{"formula": "BaPtP", "sg": "P213", "case": "neutral C interstitial, 24-atom cell", "xc": "PBE", "largest shift of a host atom [Å]": 0.636}
{"formula": "orthorhombic PtPdGeSi", "sg": "Pmc21, #26", "case": "neutral platinum self-interstitial, 32-atom simulation cell", "xc": "r²SCAN", "largest shift of a host atom [Å]": 0.368}
{"formula": "rhombohedral tetraindium tritelluride", "sg": "R-3m, #166", "case": "neutral interstitial nitrogen, 28-atom simulation cell", "xc": "PBEsol", "largest shift of a host atom [Å]": 0.805}
{"formula": "trigonal zirconium ditelluride", "sg": "P-3m1, #164", "case": "neutral zirconium self-interstitial, biaxially strained by +1% in the (0001) plane, cell of 27 atoms", "xc": "PBE+D3(BJ)", "largest shift of a host atom [Å]": 0.146}
{"formula": "monoclinic Co8Si3Ge", "sg": "Pm, #6", "case": "neutral interstitial nitrogen, 24-atom simulation cell", "xc": "PBE", "largest shift of a host atom [Å]": 0.382}
{"formula": "cubic copper", "sg": "Fm-3m, #225", "case": "neutral interstitial carbon, 27-atom simulation cell", "xc": "PBEsol", "largest shift of a host atom [Å]": 0.102}
{"formula": "HfZr3O8", "sg": "P-4m2", "case": "neutral O vacancy (site 2 of 4), 48-atom cell", "xc": "PBEsol", "largest shift of a host atom [Å]": 0.192}
{"formula": "tetragonal lanthanum oxyfluoride", "case": "neutral lanthanum self-interstitial, 24-atom simulation cell", "xc": "PBEsol", "largest shift of a host atom [Å]": 0.279}